1. Ni3Si (Pm-3m), Na migration by the vacancy mechanism, on Ni's site, paired with a vacancy of Ni: RPBE on r²SCAN geometries (remark: the same calculation in r2SCAN missed its lab check; an upper bound) activation energy for diffusion with a frozen-in vacancy concentration 0.66 eV
2. bare (001) surface of monoclinic HfO2, Cl atom (bonded to 2 Hf of the surface) of reacted AlCl3 (split into AlCl2 (on Hf and O) and Cl (on Hf)), adsorbed at a surface density of 0.95 × 10¹⁴ per cm²: PBEsol ΔSCF on r²SCAN+rVV10 geometries (remark: not checked against measurements; the surface is metastable, as it has a lower form; other products may be lower) Cl 2p3/2 binding energy shift relative to Cl bonded to Al in gas-phase AlCl3 -1.60 eV
3. the gas-phase dissociation Pt(CO)2(thf) → Pt(CO)2 + THF, thf: tetrahydrofuran: ωB97M-V//ωB97X-D3(BJ) (remark: not checked against measurements) BDE(0 K) 0.28 eV
4. Si-site P at the commensurate MoSi2(110)/TaN(0001) heterointerface, with tetragonal MoSi2 and Ta-terminated TaN of WC type, one solute per 0.71 nm² of interface, lattice-matched at 4:9 surface cells with a 0.1° twist, mismatch strain of 2.8% and 2.5% taken up by TaN: RPBE (remark: the same calculation in r2SCAN missed its lab check; an idealized interface, with no sites tried inside the TaN; the conductor would break within itself first) Δ(2γ_int) per solute atom in the Rice-Wang model, solute on the TaN fracture surface (negative = embrittling) -1.53 eV
5. wurtzite GaN (P63mc), Mn on Ga's site next to interstitial Li, charge +1, spin 2, about C1 symmetry, nucleus: Li with 3 N at 1.93 to 1.97 Å, 5 Ga at 2.33 to 2.44 Å and 1 Mn at 2.35 Å, part of the defect, 2.35 Å from the atom with the most spin: PBEsol on HSE06 geometries a_iso(⁷Li) 1.82 MHz, axial component b of the ⁷Li hyperfine tensor (A∥ = A_iso + 2b) 2.24 MHz, CQ(⁷Li) -0.15 MHz, ∫(ρ↑ − ρ↓) dV over the atom's Voronoi cell 0.030 electrons
6. interstitial oxygen in amorphous indium zinc oxide (In:Zn = 1:3), site hosting a peroxo group at defect charge 0, one O having Zn neighbors at 1.98 and 2.00 Å, its partner Zn at 1.99 Å and In at 2.14 Å: HSE06 (remark: a learned potential made the glass; not checked against measurements, and a related check on crystals missed; one site in one model; includes a lasting rearrangement of the glass) E(0/2-) - E_VBM 1.60 eV
7. Al(CH3)2 on acac-precovered (2.5 nm⁻²) Al-terminated RuAl(100), 1.61 nm² cell, acac: acetylacetonate: optB88-vdW//rev-vdW-DF2 (remark: the same calculation in rev-vdW-DF2 missed its lab check on clean surfaces; the clean surface's cell may differ in width) weakening of adsorption relative to the clean surface (positive if weaker) -0.35 eV
8. amorphous HfO2 MIM capacitor with Pt(111) electrodes, Pt atom (bonded to 1 O at 2.00 Å and 9 Pt at 2.61 to 2.99 Å; bonded to the added O; 2.3 Å into the electrode from the electrode's outer plane) at interstitial O (2.9 Å into the electrode from the electrode's outer plane) in a stack: r²SCAN ΔSCF (remark: atoms' shifts narrowly missed their lab check; one small model of the interface; the stack has a lower, rebuilt form; includes a wider rearrangement of the stack) ΔEB(Pt 4f) relative to the same atom in the defect-free system 0.57 eV
9. rock-salt MgO, Ga-Ga pair (Ga_Mg–Ga_Mg), charge -1, spin 1/2, about C2h symmetry, nucleus: O with 5 Mg at 2.01 to 2.15 Å and 1 Ga at 2.23 Å, 2.23 Å from the atom with the most spin, mean of 4 alike: HSE06 (remark: this charge is never the stable one) p-projected spin magnetization within the atom's PAW sphere 0.035 electrons
10. IrO2 (P42/mnm), Ge_i diffusion: r2SCAN Bader charge on Ge in the most stable configuration 2.23 e, Ge magnetic moment in the lowest-energy configuration 0 μ_B, ground-state relaxation volume 13.5 Å³, minimum Ge-O distance in the ground state 1.73 Å
11. the reaction SiH(CH3)3* → SiH(CH3)2* + CH3* on Mo(110) precovered with 10.7 F per nm², 1.12 nm² cell: harmonic transition-state theory on optB88-vdW//rev-vdW-DF2 (remark: the same calculation in rev-vdW-DF2 missed its lab check on clean surfaces' barriers; the layer has a lower arrangement that the search missed; the layer rearranges into a higher form than its reference, and a lower one may exist; only an estimate, as no saddle converged; may be too fast, as any rise to the separated fragments isn't counted) log10 of the probability of reaction per impinging gas molecule at 300 °C, provided the layer does not block it -7.6
12. V_O with added H near the a-ZrO2/a-SiO2 interface, in the amorphous ZrO2, 0.3 Å away from interface 1: r2SCAN (remark: one site in one model; a lower structure may be missing; the passivant doesn't stay bonded at the defect; includes a wider rearrangement of the stack; not checked against measurements) Eb (positive if bound) vs. interstitial H 4.0 Å into amorphous SiO2, EF at the valence band maximum of amorphous ZrO2 0.89 eV
13. single-layer WS2 nanosheet, one impact of a neutral 5 eV Cl atom, incident along the normal, aimed at a point 0.1 Å from the highest W atom, on a line that passes 1.77 Å from S at the top and 1.80 Å from S at the top, slab at 0 K: r²SCAN molecular dynamics (remark: not checked against measurements; one trajectory, not a mean) kinetic energy of the reflected chlorine atom 1.91 eV, fraction of incident energy retained by the reflected Cl 38.2 %, angle of reflection θr of Cl relative to the normal 27 °, scattering angle θ of reflected chlorine (from the direction of incidence) 153 °
14. a-InGaO (In:Ga = 1:5), Ga atom (neighbours O at 1.85, 1.86 and 1.97 Å; H at 1.52 Å; nearest metal Ga at 2.99 Å; 1.52 Å from the defect) at interstitial H (charge -1; as H on metal; nearest metals Ga at 1.5 Å, Ga at 2.6 Å, Ga at 2.7 Å, In at 2.8 Å and Ga at 3.1 Å): LAK ΔSCF on r²SCAN geometries (remark: not checked against measurements; a learned potential made the glass; usually not the lowest form at this charge; includes a lasting rearrangement of the glass; without the cell's charged background, about 0.2 eV higher per unit of positive charge) ΔEB(Ga 2p) with respect to the pristine-film Ga average -0.35 eV
15. a-InZnO (In:Zn = 2:1), O atom (bonded to 2 In and 1 Zn; 3.54 Å from the defect) at interstitial H (charge -1; as a hydroxyl; nearest metals Zn at 2.4 Å, In at 2.8 Å, In at 2.9 Å, In at 3.0 Å and In at 3.1 Å): r2SCAN (remark: not checked against measurements; a learned potential made the glass; metals trap two of the electrons, and in HSE06 such forms are almost never as stable as charge +1; without the cell's charged background, about 0.2 eV higher per unit of positive charge; with the core hole its sign may differ) O 1s binding energy shift in the initial-state approximation, relative to the O mean in the pristine film -0.65 eV, initial-state chemical shift of the O 1s XPS binding energy from the same atom's defect-free value 0.32 eV
16. isolated Zr adatom at the B-type step (triangular microfacet) on Ti(0001): RPBE ΔE(terrace → step foot) -0.893 eV
17. (101) face of alpha-cristobalite SiO2 carrying 4.9 hydroxyls per square nanometre as single silanols, Si atom (in C3H9O2Si; bonded to 2 O and C, and to O of the surface) of the adsorbed product of the step O-H* + SiMe(OMe)3 → O-SiMe(OMe)2* + MeOH, adsorbed at a surface density of 0.61 × 10¹⁴ per cm²: HSE06 ΔSCF on r²SCAN+rVV10 geometries (remark: not checked against measurements; the product may have lower forms) core-level Si 2p3/2 binding-energy shift (relative to Si bonded to 3 O and C in gaseous SiMe(OMe)3) 0.85 eV
18. Si(111) with each topmost Si atom capped by a single OH group, band of the Si-O stretch of OH bonded to Si (5 modes per cell) at the reacting site before the step O-H* + MoO2Cl2 → O-MoO2Cl* + HCl, cell covering 1.2 square nanometres: PBEsol (remark: not checked against measurements; an idealized termination; rough, from few k-points) infrared intensity per cell, sum of the two in-plane polarizations 59 km/mol
19. thermal ALD of Cu on Cu(111) from Cu(hfac)(vtms), then H2O2, doses: 10 Pa for 2 s then 100 Pa for 10 s, with 5 s purges, hfac: hexafluoroacetylacetonate, vtms: vinyltrimethylsilane, SiC5H12: a mean-field microkinetic model on optB88-vdW//rev-vdW-DF2 (worse than guessing on published processes) (remark: this model missed its lab check; a ligand's loss in the gas isn't simulated, so a lack of growth or a window may be false; the model has no sink for the precursor's carbon, so any that stays limits growth; saturation is unsure, as dense layers rebuild the surface; self-limited growth, with solid Cu2O favoured) net Cu deposition per ALD cycle at 200 °C 1.1 atoms/nm²
20. rutile MgF2 (P42/mnm), interstitial Pt: r2SCAN minimum Pt–F interatomic distance in charge state +4 1.94 Å, minimum Pt–F interatomic distance in charge state +3 1.96 Å, minimum Pt–F interatomic distance in charge state +2 1.97 Å, minimum Pt–F interatomic distance in charge state +1 2.02 Å, minimum Pt–F interatomic distance in charge state 0 2.00 Å, minimum Pt–Mg interatomic distance in charge state -2 2.39 Å
21. tellurobismuthite (Bi2Te3), N interstitial: DD-RSH-CAM (remark: a lower state may be missing; this method missed its lab check) most positive stable charge state 0.00 e, lower end of the stable charge-state range -1 e
22. subsurface interstitial F under the Rh(110) surface, 1.6 F atoms/nm², most stable site 2.15 to 4.3 Å deep: rev-vdW-DF2 perpendicular height of fluorine measured from the outermost atoms of the clean surface -3.65 Å, distance between F and the closest Rh atom 1.98 Å, Bader effective charge of F -0.63 e
23. wurtzite Ga0.67Sc0.33N(0001) sandwiched between short-circuited Re(0001) electrodes, t = 8 cation layers, cation-ordered alloy (minority species in zigzag chains), Re (hcp) strained to lattice-match the film, monodomain state: HSE06 band edges on the r²SCAN+rVV10 line-up (remark: this method missed its lab check; an interface reacted) φBn at the interface where P points from the electrode into the film 1.88 eV, electron Schottky barrier height with polarization pointing toward the interface 2.03 eV, p-type SBH (polarization away from the interface) 2.39 eV, Φp (P pointing toward the interface) 2.25 eV
24. amorphous In-Ga-Zn-O (In:Ga:Zn = 1:1:4), O atom (bonded to 2 Ga and 1 Zn; 2.76 Å from the defect) at interstitial H (charge +1; as a hydroxyl; nearest metals Zn at 2.4 Å, Zn at 2.4 Å, Zn at 2.5 Å, Zn at 2.7 Å and In at 2.7 Å): HSE06 on r²SCAN geometries (remark: such values missed their lab check; a learned potential made the glass) ¹⁷O C_Q 4.71 MHz